DFT results

| Crystal | Symmetry | Case | Theory | Remark | Average strain perpendicular to the loading direction [%] |
|---|---|---|---|---|---|
| Ru3Ir2Co | P-3m1 | +0.75% [0001] uniaxial strain | PBEsol | - | -0.125 |
| tetragonal PbTiO3 | P4mm | +1.6% [110] uniaxial strain | PBEsol | - | -0.981 |
| La2RuAlO6 | R-3 | -1% uniaxial strain along [0001] | PBEsol | - | 0.324 |
| Co6PtNi | P-6m2 | -1.6% [0001] uniaxial strain | PBEsol | - | 0.415 |
| ZrTi2Cr2N5 | R3m | +2% [0001] uniaxial strain | PBE | - | -0.501 |
| NaFe2O3 | P-3m1 | +0.75% [1-100] uniaxial strain | PBE | not the ground state | -0.210 |
| TaWSe3Te | P3m1 | -1% [1-100] uniaxial strain | rev-vdW-DF2 | - | 0.218 |
| CuNbO3 | R-3c | -1% uniaxial strain along [11-20] | PBE | - | 0.415 |